We ran LAK on r²SCAN geometries on an O atom (neighbours Ga at 1.86 Å (which has 4 O), Ga at 1.92 Å (5 O), In at 2.09 Å (4 O); 2.96 Å from the defect) at an O vacancy holding one H (charge +1; as H on metal; the missing O was bonded to 2 In and 2 Zn; nearest metals Zn at 1.7 Å, In at 2.3 Å, Zn at 2.4 Å, In at 2.8 Å and Zn at 4.3 Å) in low-density a-InGaZnO₄ (ρ = 5.24 g/cm³) (remark: such values missed their lab check; a learned potential made the glass; includes a lasting rearrangement of the glass) and found that its ¹⁷O C_Q is 4.36 MHz and its quadrupole asymmetry parameter η is 0.58.